Compound, Space group, Method, Result
NbRh2Al3, P4/mmm, HSE06, average DOS within approximately ±0.2 eV of the Fermi level 0.327 states/eV per atom; Hill shear modulus 102.6 GPa; E_Hill 261.1 GPa; C11 340.3 GPa; C12 110.5 GPa; C13 136.1 GPa
Au2PdInSb, P3m1, r2SCAN+SOC, average DOS within approximately ±0.2 eV of the Fermi level 0.406 states/eV per atom